solid In(C9H19N)(C3HF6O)3 (C9H19N has SMILES CC1(C)CCCC(C)(C)N1, C3HF6O has SMILES [O-]C(C(F)(F)F)C(F)(F)F), 4 formula units per primitive cell of the P21/c molecular crystal; r²SCAN+rVV10//rev-vdW-DF2 (remark: the same calculation in rev-vdW-DF2 missed its lab check on differences between like compounds); static sublimation energy (no vibrations): 162.8 kJ/mol; sublimation enthalpy at 298 K: 157.8 kJ/mol
solid Mg(C5Me5)2, 6 formula units per primitive cell of the P21/c molecular crystal; rev-vdW-DF2 (remark: this method missed its lab check on differences between like compounds; this functional's sublimation energies depend on the pseudopotentials); static sublimation energy (no vibrations): 111.6 kJ/mol; sublimation enthalpy at 298 K (estimated as the static energy minus 2RT): 106.6 kJ/mol; energy to separate the crystal into unrelaxed molecules: 117.2 kJ/mol; energy change of a free molecule on relaxing from its shape in the crystal: -5.5 kJ/mol
solid Ir(hfac)(C2H4)2, molecular crystal, space group Pnma, 4 formula units per primitive cell, hypothetical packing copied from the Rh analogue; PBE0-D4//rev-vdW-DF2 (remark: the same calculation in rev-vdW-DF2 missed its lab check on differences between like compounds); static sublimation energy (no vibrations): 83.6 kJ/mol; sublimation enthalpy at 298 K (estimated as the static energy minus 2RT): 78.7 kJ/mol; D4 dispersion part of the static sublimation energy: 99.8 kJ/mol
solid Sn(iPr-amd)2, molecular crystal, space group Pbca, 8 formula units per primitive cell; rev-vdW-DF2 (remark: this method missed its lab check on differences between like compounds; this functional's sublimation energies depend on the pseudopotentials); static sublimation energy (no vibrations): 128.2 kJ/mol; sublimation enthalpy at 298 K: 124.1 kJ/mol; energy to separate the crystal into unrelaxed molecules: 133.4 kJ/mol; energy change of a free molecule on relaxing from its shape in the crystal: -5.2 kJ/mol
solid-state Al(C7H13N)Cl2H whose C7H13N unit is written C1CN2CCC1CC2 in SMILES, molecular crystal, space group P21/c, hypothetical packing copied from the Ga analogue; PBE0-D4//rev-vdW-DF2 (remark: the same calculation in rev-vdW-DF2 missed its lab check on differences between like compounds); static sublimation energy (no vibrations): 99.6 kJ/mol; sublimation enthalpy at 298 K: 95.0 kJ/mol; D4 dispersion part of the static sublimation energy: 84.1 kJ/mol
solid Co(nbd)(C5H5), molecular crystal in C2/c with Z = 8 in the primitive cell, ordered approximant of a disordered structure; r²SCAN+rVV10//rev-vdW-DF2 (remark: the same calculation in rev-vdW-DF2 missed its lab check on differences between like compounds); static sublimation energy (no vibrations): 92.6 kJ/mol; sublimation enthalpy at 298 K (estimated as the static energy minus 2RT): 87.7 kJ/mol
sublimation Ga2(OSiMe3)2H4(s) → Ga2(OSiMe3)2H4(g), hypothetical molecular crystal, C2/c, primitive cell containing 2 f.u., structure prototype: the Al analog; r²SCAN+rVV10//rev-vdW-DF2 (remark: the same calculation in rev-vdW-DF2 missed its lab check on differences between like compounds); static sublimation energy (no vibrations): 87.5 kJ/mol; sublimation enthalpy at 298 K (estimated as the static energy minus 2RT): 82.5 kJ/mol
sublimation 1/2 Zn2(C9H18NO)2(Et)2(s) → ZnC11H23NO(g) (C9H18NO has SMILES CC1(C)CCCC(C)(C)N1[O-]), 2 formula units per primitive cell of the C2/c molecular crystal; r²SCAN-D4//rev-vdW-DF2 (remark: the same calculation in rev-vdW-DF2 missed its lab check on differences between like compounds); static sublimation energy (no vibrations): 125.5 kJ/mol; sublimation enthalpy at 298 K (estimated as the static energy minus 2RT): 120.6 kJ/mol
solid Ti(C13H21)Cl3 (C13H21 has SMILES CCCC[c-]1c(C)c(C)c(C)c1C), molecular crystal, space group Pbca, 8 formula units per primitive cell; PBE0-D4//rev-vdW-DF2 (remark: the same calculation in rev-vdW-DF2 missed its lab check on differences between like compounds); static sublimation energy (no vibrations): 111.4 kJ/mol; sublimation enthalpy at 298 K (estimated as the static energy minus 2RT): 106.5 kJ/mol; D4 dispersion part of the static sublimation energy: 109.7 kJ/mol
solid Cu(C8H15N2)2 (C8H15N2 has SMILES CC[N-]C(C)=CC(C)=NC), 4 formula units per primitive cell of the P-1 molecular crystal; r²SCAN-D4//rev-vdW-DF2 (remark: the same calculation in rev-vdW-DF2 missed its lab check on differences between like compounds); static sublimation energy (no vibrations): 122.2 kJ/mol; sublimation enthalpy at 298 K (estimated as the static energy minus 2RT): 117.2 kJ/mol; D4 dispersion part of the static sublimation energy: 81.0 kJ/mol
solid Ti(C8H11)2Cl2 (C8H11 has SMILES Cc1c[c-](C)cc1C), 2 formula units per primitive cell of the C2/c molecular crystal; r²SCAN-D4//rev-vdW-DF2 (remark: the same calculation in rev-vdW-DF2 missed its lab check on differences between like compounds); static sublimation energy (no vibrations): 121.8 kJ/mol; sublimation enthalpy at 298 K (estimated as the static energy minus 2RT): 116.8 kJ/mol; D4 dispersion part of the static sublimation energy: 72.4 kJ/mol
solid-state Ru(C5H5)(CO)2Cl, 4 formula units per primitive cell of the P21/c molecular crystal; rev-vdW-DF2 (remark: this method missed its lab check on differences between like compounds; this functional's sublimation energies depend on the pseudopotentials); static sublimation energy (no vibrations): 101.2 kJ/mol; sublimation enthalpy at 298 K: 95.7 kJ/mol; energy to separate the crystal into unrelaxed molecules: 104.7 kJ/mol; energy change of a free molecule on relaxing from its shape in the crystal: -3.5 kJ/mol
solid Ir(C5H6ClO2)3 (C5H6ClO2 has SMILES CC(=O)C(Cl)=C(C)[O-]), hypothetical molecular crystal, C2/c, primitive cell containing 2 f.u., structure prototype: the Fe analog; rev-vdW-DF2 (remark: this method missed its lab check on differences between like compounds; this functional's sublimation energies depend on the pseudopotentials); static sublimation energy (no vibrations): 147.8 kJ/mol; sublimation enthalpy at 298 K (estimated as the static energy minus 2RT): 142.8 kJ/mol; energy to separate the crystal into unrelaxed molecules: 159.0 kJ/mol; energy change of a free molecule on relaxing from its shape in the crystal: -11.2 kJ/mol
solid Ag(C10H10F7O2)(PEt3) (C10H10F7O2 has SMILES CC(C)(C)C(=O)C=C([O-])C(F)(F)C(F)(F)C(F)(F)F), molecular crystal, space group Pbcn, 8 formula units per primitive cell; rev-vdW-DF2 (remark: this method missed its lab check on differences between like compounds; this functional's sublimation energies depend on the pseudopotentials); static sublimation energy (no vibrations): 140.8 kJ/mol; sublimation enthalpy at 298 K: 137.2 kJ/mol; energy to separate the crystal into unrelaxed molecules: 156.1 kJ/mol; energy change of a free molecule on relaxing from its shape in the crystal: -15.2 kJ/mol
solid Y(C12H19N2)(C5H5)2 (C12H19N2 has SMILES CC(C)N=C([N-]C(C)C)C1=CC=CC1), 4 formula units per primitive cell of the P21/c molecular crystal; r²SCAN-D4//rev-vdW-DF2 (remark: the same calculation in rev-vdW-DF2 missed its lab check on differences between like compounds); static sublimation energy (no vibrations): 122.5 kJ/mol; sublimation enthalpy at 298 K (estimated as the static energy minus 2RT): 117.5 kJ/mol; D4 dispersion part of the static sublimation energy: 80.1 kJ/mol
solid W(C3H6N2)(CO)5 (C3H6N2 has SMILES [C-]1=[NH+]CCN1), molecular crystal, space group P-1, 2 formula units per primitive cell; r²SCAN+rVV10//rev-vdW-DF2 (remark: the same calculation in rev-vdW-DF2 missed its lab check on differences between like compounds); static sublimation energy (no vibrations): 131.8 kJ/mol; sublimation enthalpy at 298 K: 125.7 kJ/mol
the sublimation Ti2(C6H15NSi)2(NMe2)4(s) → Ti2(C6H15NSi)2(NMe2)4(g) (C6H15NSi has SMILES CC(C)(C)[Si](C)(C)[N-2]), molecular crystal, space group P21/c, 2 formula units per primitive cell; r²SCAN+rVV10//rev-vdW-DF2 (remark: the same calculation in rev-vdW-DF2 missed its lab check on differences between like compounds); static sublimation energy (no vibrations): 156.4 kJ/mol; sublimation enthalpy at 298 K: 153.4 kJ/mol
solid Hf(C7H7)(C5H4Me) (C7H7 has SMILES C1=CC=C[CH-]C=C1), hypothetical molecular crystal, P21/c, primitive cell containing 4 f.u., structure prototype: the Zr analog; r²SCAN+rVV10//rev-vdW-DF2 (remark: the same calculation in rev-vdW-DF2 missed its lab check on differences between like compounds); static sublimation energy (no vibrations): 113.0 kJ/mol; sublimation enthalpy at 298 K (estimated as the static energy minus 2RT): 108.0 kJ/mol
solid Ru(cod)(C7H7F) (C7H7F has SMILES Cc1ccc(F)cc1), molecular crystal, space group P21/c, 4 formula units per primitive cell, an ordered model of a disordered crystal; PBE0-D4//rev-vdW-DF2 (remark: the same calculation in rev-vdW-DF2 missed its lab check on differences between like compounds); static sublimation energy (no vibrations): 95.8 kJ/mol; sublimation enthalpy at 298 K (estimated as the static energy minus 2RT): 90.8 kJ/mol; D4 dispersion part of the static sublimation energy: 105.6 kJ/mol
the sublimation In2(C7H8NO)2(Me)4(s) → In2(C7H8NO)2(Me)4(g) (C7H8NO has SMILES CC([O-])c1ccccn1), molecular crystal, space group P2/c, 2 formula units per primitive cell, hypothetical packing copied from the Ga analogue; r²SCAN-D4//rev-vdW-DF2 (remark: the same calculation in rev-vdW-DF2 missed its lab check on differences between like compounds); static sublimation energy (no vibrations): 151.7 kJ/mol; sublimation enthalpy at 298 K (estimated as the static energy minus 2RT): 146.7 kJ/mol; D4 dispersion part of the static sublimation energy: 94.3 kJ/mol
solid Ba(C5Me5)2(thf)2, 4 formula units per primitive cell of the C2/c molecular crystal; rev-vdW-DF2 (remark: this method missed its lab check on differences between like compounds; this functional's sublimation energies depend on the pseudopotentials); static sublimation energy (no vibrations): 188.5 kJ/mol; sublimation enthalpy at 298 K (estimated as the static energy minus 2RT): 183.5 kJ/mol; energy to separate the crystal into unrelaxed molecules: 202.1 kJ/mol; energy change of a free molecule on relaxing from its shape in the crystal: -13.7 kJ/mol
solid Ga(C4H11N)(Me)Cl2 (C4H11N has SMILES CC(C)(C)N), molecular crystal, space group P212121, 4 formula units per primitive cell, hypothetical packing copied from the Al analogue; rev-vdW-DF2 (remark: this method missed its lab check on differences between like compounds; this functional's sublimation energies depend on the pseudopotentials); static sublimation energy (no vibrations): 117.8 kJ/mol; sublimation enthalpy at 298 K: 112.4 kJ/mol; energy to separate the crystal into unrelaxed molecules: 130.0 kJ/mol; energy change of a free molecule on relaxing from its shape in the crystal: -12.2 kJ/mol
sublimation Ga2(C6H12NO)2(Me)4(s) → Ga2(C6H12NO)2(Me)4(g) (C6H12NO has SMILES CC([O-])=NC(C)(C)C), molecular crystal, space group P-1, hypothetical packing copied from the Al analogue; PBE0-D4//rev-vdW-DF2 (remark: the same calculation in rev-vdW-DF2 missed its lab check on differences between like compounds; a free molecule has an imaginary mode); static sublimation energy (no vibrations): 111.1 kJ/mol; sublimation enthalpy at 298 K: 104.0 kJ/mol; D4 dispersion part of the static sublimation energy: 128.1 kJ/mol
vaporization of 1/2 Mo2Cl10(s) as MoCl5(g), molecular solid, P-1, 1 f.u. per primitive cell; r²SCAN-D4//rev-vdW-DF2 (remark: the same calculation in rev-vdW-DF2 missed its lab check on differences between like compounds; the crystal has an imaginary mode; the crystal's electronic state is unsure); static sublimation energy (no vibrations): 83.3 kJ/mol; sublimation enthalpy at 298 K: 78.6 kJ/mol